Calculated properties

C8H7NO2 in P21, at 1 GPa by HSE06+D3(BJ) -> computed band gap 3.53 eV
tetragonal GaAsS₄ in I4̄, tetragonal by LDA -> average electron effective mass 0.56 m_0
Rb4SiO4 in P-1, -2% uniaxial strain along [100] by MACE-MPA-0 (machine-learned potential) -> atomic volume 20.7 Å³ per atom
orthorhombic LaZnGa in Ima2, orthorhombic by PBEsol -> computed band gap 0.00 eV
Pb7Se3Te4 in R-3m by vdW-DF2 -> computed direct band gap 0.772 eV
monoclinic Zr₂Ti₂Si₃GeTe₄ in Pm, monoclinic by PET-MAD-S 1.6 (machine-learned potential) (remark: doubtful: it relaxed to a cell whose proportions differ from the given one's by over 8%) -> atomic volume 22.0 Å³ per atom
trigonal Ca₃Sc₃Sn₂TaO₁₄ in P321, trigonal, at 12 GPa by PBEsol -> average electron effective mass 0.57 m_0
cubic gallium(III) antimonide in Pa3̄, cubic, +0.8% biaxial strain in the (111) plane by r2SCAN -> average DOS within approximately ±0.4 eV of the Fermi level 0.135 states/eV per atom, strain-induced change in total energy 1.098 meV atom⁻¹, ⟨σ_∥⟩ (tension positive) 0.878 GPa